| formula | functional | mean lattice thermal conductivity at 300 K [W/(m K)] | lattice thermal conductivity across the c axis at 300 K [W/(m K)] | lattice thermal conductivity along the c axis at 300 K [W/(m K)] | mean lattice thermal conductivity at 300 K with a single isotope of each element [W/(m K)] | expt. |
|---|---|---|---|---|---|---|
| chalcopyrite silver gallium selenide | PET-OMAD-S (machine-learned potential) | 1.068 | 1.095 | 1.015 | 1.074 | thermal conductivity 0.011 W/(cm K) (chalcopyrite, single crystal), thermal conductivity 1.1 W/(m K) (single crystal, in the basal plane), thermal conductivity 1 W/(m K) (single crystal, along c) |